Calculated properties

Formula  Space group  System  Functional  Remark  Result
monolayer CuInP2S6 in the CuInP2S6-type structure  -  at -2% biaxial strain, uniform polarization reversal at fixed lattice  DFT-r2SCAN  not checked against measurements  switching barrier 236.90 meV per 10-atom cell
surface reaction cyclo[SiSiSi](ads) → SiSiSi(ads) on Ru(0001)  -  -  rev-vdW-DF2  this method missed its lab check; an adsorbate's atoms are at most weakly bonded to each other  Ea from the adsorbed reactant 0.37 eV
KPb2  P63/mmc  r2SCAN structure  PBEsol + Boltzmann transport with a constant mean free path  not checked against measurements  three-axis average of the transverse orbital MR at a field-mean free path product of 100 T nm 2.5 %; three-axis average of the transverse orbital MR at a field-mean free path product of 1000 T nm 58 %; longitudinal orbital MR ratio [ρ(B) − ρ(0)]/ρ(0) at Bℓ = 100 T nm, three-axis mean 0.76 %; longitudinal orbital MR ratio [ρ(B) − ρ(0)]/ρ(0) at Bℓ = 1000 T nm, three-axis mean 15 %
pseudomorphic Cu on V(100)  -  -  RPBE  the same calculation in r2SCAN+rVV10 missed its lab check on wetting; the slab's magnetism may be an artefact  layer 1 addition energy per atom, relative to the equilibrium bulk metal (negative: wets) -0.26 eV; ΔE per atom for adding monolayer 2 from unstrained bulk metal -0.10 eV; ΔE per atom for adding monolayer 3 from unstrained bulk metal 0.07 eV; formation energy of the first monolayer per unit area, from the bulk metal and the bare substrate -0.46 J m⁻²; cohesive energy per atom of the first monolayer on the substrate, including film–substrate bonding, vs. free atoms (positive = bound) 3.30 eV; E_buried − E_overlayer per film atom, for the first monolayer under the top substrate layer 0.87 eV
Zr(NEtMe)4 adsorbed on Si(111), with one H on each top Si atom  -  coverage 0.65 per nm², intact  ωB97M-V//r2SCAN+rVV10  not checked against measurements  E_ads (negative for stable adsorption) -0.79 eV
amorphous InGaZnO4 (a-InGaZnO4)  -  Ga atom (bonded to 4 O; 2.98 Å from the defect) at interstitial H (charge -1; as H on metal; nearest metals Zn at 1.7 Å, Ga at 1.8 Å, Zn at 2.7 Å, Ga at 2.9 Å and Zn at 3.0 Å)  LAK on r2SCAN geometries  such values missed their lab check; a learned potential made the glass; usually not the lowest form at this charge  C_Q (e²qQ/h) of ⁷¹Ga 11.7 MHz
amorphous In-Ga-Zn-O (In:Ga:Zn = 1:3:2)  -  Ga atom (with a share of the trapped electrons; neighbours O at 1.86, 1.97, 1.99 and 1.99 Å; nearest metal In at 2.78 Å; 1.85 Å from the defect) at an O vacancy (charge 0; the missing O was bonded to 2 In and 1 Ga; nearest metals In at 1.6 Å, Ga at 1.9 Å, In at 2.0 Å, Ga at 3.2 Å and Ga at 3.2 Å)  DFT-r2SCAN  not checked against measurements; a learned potential made the glass; with the core hole its sign may differ  Ga 1s BE shift (initial state only) vs. mean Ga BE of the defect-free film 0.80 eV; ΔEB(Ga 1s, initial state) with respect to the same site in the defect-free cell 0.59 eV
Ni(CO)4 on the mixed aluminum/nickel-terminated NiAl (110) surface  -  -  r2SCAN+rVV10//rev-vdW-DF2  the same calculation in rev-vdW-DF2 missed its lab check on binding energies  harmonic-oscillator adsorption free energy at 10 Pa, 200 °C 0.50 eV; harmonic-oscillator adsorption free energy at 10 Pa, 300 °C 0.76 eV; harmonic-oscillator adsorption free energy at 10 Pa, 400 °C 1.02 eV
(101)-oriented alpha-cristobalite SiO2 with 4.9 Q3 Si-OH surface sites per nm²  -  band of the bend of OH bonded to Si (2 modes per cell) at the reacting site after the step O-H* + Si(nPr)Cl3 → O-SiCl3* + C3H8, 1.6 nm² cell  rev-vdW-DF2  such values missed their lab check in r2SCAN+rVV10; the product may have lower forms; less sure, as it couples to atoms that were held  mean harmonic wavenumber weighted by IR intensity 859 cm-1
amorphous In-Ga-Zn-O (In:Ga:Zn = 3:2:1)  -  Zn atom (bonded to 5 O; 2.83 Å from the defect) at interstitial H (charge -1; as H on metal; nearest metals In at 1.7 Å, Zn at 2.8 Å, In at 3.1 Å, Ga at 3.2 Å and Ga at 3.2 Å)  DFT-r2SCAN  such values missed their lab check; a learned potential made the glass; usually not the lowest form at this charge  QCC C_Q for Zn-67 18.6 MHz; EFG asymmetry parameter η 0.60
bixbyite diindium trioxide  -  Co_In center, charge 0, spin 2, on the In site with 6 O at a mean 2.18 Å, about S6 symmetry, nucleus: O with 4 In at 2.14 to 2.21 Å, 4.52 Å from the atom with the most spin, mean of 6 alike  r2SCAN on HSE06 geometries  in a test radical the isotropic part was over 25% off the all-electron value  ¹⁷O Fermi contact term -0.56 MHz; b(¹⁷O) in A∥ = a + 2b -0.36 MHz
HfF4 (100) surface  -  reaction Hf* + 4 F* + 4 H2(g) → Hf vacancy + HfH4(g) + 4 HF(g) at a top Hf atom (originally bonded to 6 F), 1.52 nm² cell  HSE06-D3(BJ)//r2SCAN+rVV10  r2SCAN+rVV10 missed its lab check on which materials etch  ΔE_rxn per atom removed (overall reaction) 12.04 eV
breakdown of Mo(PF2)2(PF3)3 already adsorbed on molybdenum (110) into Mo(PF2)(PF3)3* and PF2*  -  -  optB88-vdW//rev-vdW-DF2  the same calculation in rev-vdW-DF2 missed its lab check; a bond is so stretched that an adsorbate may be little more than its pieces; the path may not begin at the reactant's pose  Ea from the adsorbed reactant 0.37 eV
Ruddlesden-Popper Sr3Ti2O7 with Ti-site Zr substitution (x = 1/2 per formula unit)  -  stress-free, space group C2, the ideal Ruddlesden-Popper cell's axes a ≤ b, single domain at 0 K and fixed strain  DFT-PBEsol  the same calculation in r2SCAN+rVV10 missed its lab check; a very soft mode makes the permittivity uncertain along one axis; functionals disagree over twofold along one direction; the cell is polar, so this may be a frozen ferroelectric's response; its symmetry isn't settled  smallest eigenvalue of the static dielectric tensor 28.2; intermediate principal static dielectric constant 380; lower bound on the highest principal static permittivity 290
amorphous In-Ga-Zn oxide (In:Ga:Zn = 5:1:6)  -  O atom (bonded to 2 In and 1 Zn at 1.94 to 2.03 Å), defect-free, quenched sample 4  LAK on r2SCAN geometries  such values missed their lab check; a learned potential made the glass  ¹⁷O quadrupole coupling constant (C_Q) 4.72 MHz
TiF4 + H → TiF3 + HF abstraction transition state in the gas phase  -  doublet path  ωB97X-D3(BJ)  -  magnitude of the imaginary wavenumber 937 cm-1; length of the additional Ti-H bond between the two reactants 1.85 Å; Mayer bond order of the additional Ti–H bond between the two reactants 0.53; q_Hirshfeld (first reactant fragment) -0.11 e; sum of atomic spin populations over the first reactant 0.67